DFT results

formula	symmetry	method	reciprocal of the direction-averaged inverse hole effective mass [mₑ]
Pb3S2Se	I4/mmm	PBE	0.126